Calculated properties

C₃H₅F₅NNb in Pna2₁, No. 33 was studied in HSE06+D3(BJ), where its calculated min. direct gap equals 6.364 eV.
C₂H₆Zn in P2₁/c, No. 14 (at 8 GPa) was studied in mTASK, where its calculated min. direct gap equals 6.205 eV.
Within r²SCAN+rVV10, C2H6Br5SeTa in Cmc21 is found to have a calculated min. direct gap of 2.238 eV.
C₁₈H₁₄O₂Se₂ in P1̄, No. 2 (constrained to the C₁₈H₁₄O₂S₂ lattice) was studied in sX-LDA, where its calculated min. direct gap equals 1.212 eV.
Sn₄GeS₄Se₆ in P3m1, No. 156 was studied in r²SCAN+D3(BJ), where its calculated min. direct gap equals 0.734 eV.
C₆F₈O₄ in P1̄, No. 2 (at 3 GPa) was studied in PBEsol+D3(BJ), where its calculated min. direct gap equals 2.996 eV.
Within N12-SX, BI₃ in P6₃/m, No. 176 is found to have a calculated min. direct gap of 4.015 eV.
Within HSE06+D3, C₅FeO₅ in C2/c, No. 15 (at 2 GPa) is found to have a calculated min. direct gap of 4.821 eV.